H2O on acac-precovered Rh(111) (1.9 acac/nm²), 1.57 nm² cell, acac: acetylacetonate by rev-vdW-DF2 (remark: this method missed its lab check on clean surfaces) → adsorption energy E_ads (negative = bound) -0.80 eV
BMe3 adsorbed on Si(111), with one H on each top Si atom, molecularly adsorbed at 0.87 per nm² by r2SCAN+rVV10 (remark: not checked against measurements) → adsorption energy (negative if bound) -0.25 eV
I* on Si-terminated PtSi(011) (b < a < c) pre-covered with 5.1 F nm⁻², simulation cell of 1.58 nm² in the surface plane by optB88-vdW//rev-vdW-DF2 (remark: the same calculation in rev-vdW-DF2 missed its lab check on clean surfaces) → adsorption energy E_ads (negative = bound) -1.77 eV, ΔΔE_ads vs. clean surface (positive = weaker binding) 0.95 eV
CH3CH2CH2CH3 adsorbed on CoSi2(110) exposing both Co and Si atoms by r2SCAN+rVV10//rev-vdW-DF2 (remark: the same calculation in rev-vdW-DF2 missed its lab check) → adsorption energy E_ads (negative = bound) -0.51 eV, formation energy relative to CH4(g) and H2(g) 1.70 eV
HNMe2 adsorbed on Ge(110), with one H on each top Ge atom, coverage 0.74 per nm², intact by r2SCAN+rVV10 (remark: not checked against measurements) → adsorption energy (negative if bound) -0.32 eV
SiF4 adsorbed on Ru/Si-terminated CsCl-type RuSi(110) precovered with 3.1 Cl per nm², 0.97 nm² cell by rev-vdW-DF2 (remark: this method missed its lab check on clean surfaces) → adsorption energy E_ads (negative = bound) -0.25 eV, ΔΔE_ads vs. clean surface (positive = weaker binding) -0.05 eV
HCOOH(ads) on N(CH3)2-precovered Mo(110) with a N(CH3)2 areal density of 2.7 × 10^14 cm⁻², simulation cell of 1.12 nm² in the surface plane by rev-vdW-DF2 (remark: this method missed its lab check on clean surfaces) → adsorption energy E_ads (negative = bound) -1.57 eV, ΔΔE_ads vs. clean surface (positive = weaker binding) 0.12 eV
NbF5 adsorbate on Si-terminated NbSi2(10-12) bearing 7.8 Cl atoms nm⁻², simulation cell of 1.53 nm² in the surface plane by rev-vdW-DF2 (remark: this method missed its lab check on clean surfaces; the surface itself rearranges; the layer rearranges into a lower form than its reference; the layer has a lower arrangement that the search missed) → adsorption energy E_ads (negative = bound) -0.49 eV
iodine adatom on the (111) face of iridium with a pre-existing adlayer of 3.1 2,4-pentanedionate ligands per nm², 1.61 nm² cell, acac: acetylacetonate by optB88-vdW//rev-vdW-DF2 (remark: the same calculation in rev-vdW-DF2 missed its lab check on clean surfaces; the layer has a lower arrangement that the search missed; the search may have missed a lower arrangement of the layer) → adsorption energy E_ads (negative = bound) -2.45 eV
CH3OH adsorbate on Ru(0001) predosed with 2.9 tmm per square nanometre, 1.02 nm² cell, tmm: trimethylenemethane by r2SCAN+rVV10//rev-vdW-DF2 (remark: the same calculation in rev-vdW-DF2 missed its lab check on clean surfaces) → adsorption energy E_ads (negative = bound) -0.31 eV
Pt(MeCp)Me3 adsorbed on bare rutile TiO2(110), molecularly adsorbed at 0.87 per nm² by RPBE-D3//r2SCAN+rVV10 (remark: not checked against measurements; depends on the slab's thickness) → adsorption energy (negative if bound) -1.18 eV
SiMe3Cl adsorbed on 4H-SiC(000-1), with one H on each top C atom, molecularly adsorbed at 1.02 per nm² by HSE06-D3//r2SCAN+rVV10 (remark: not checked against measurements) → adsorption energy (negative if bound) -0.50 eV
adsorbed aniline on the bare (100) face of ZrN, molecularly adsorbed at 0.73 per nm² by vdW-DF2 (remark: the same calculation in r2SCAN+rVV10 missed its lab check) → adsorption energy (negative if bound) -1.18 eV
Cu(P(CH3)3)(acac) adsorbed on Al-terminated θ-CuAl2(001) precovered with 5.5 C2H5 per nm², 1.83 nm² cell, acac: acetylacetonate by RPBE//rev-vdW-DF2 (remark: the same calculation in rev-vdW-DF2 missed its lab check on clean surfaces; the surface itself rearranges; an adsorbed state may be short-lived; it may split as it lands) → adsorption energy E_ads (negative = bound) 0.45 eV
SiH2Cl2 on CoSi(100) (Co/Si termination) precovered by 1,4-diisopropyl-1,4-diazabutadiene at 0.6 per nm², 1.56 nm² cell, iPr-dad: 1,4-diisopropyl-1,4-diazabutadiene by r2SCAN+rVV10//rev-vdW-DF2 (remark: the same calculation in rev-vdW-DF2 missed its lab check on clean surfaces; the energy of spin polarization is rev-vdW-DF2's; an adsorbed state may be short-lived; the slab's lower magnetic state isn't used) → adsorption energy E_ads (negative = bound) -2.12 eV
CO2(ads) on Mo3Si(110) (Si-term., 3.0 CO/nm² preadsorbed), simulation cell of 1.35 nm² in the surface plane by r2SCAN+rVV10//rev-vdW-DF2 (remark: the same calculation in rev-vdW-DF2 missed its lab check on clean surfaces) → adsorption energy E_ads (negative = bound) -0.63 eV, ΔΔE_ads vs. clean surface (positive = weaker binding) -0.16 eV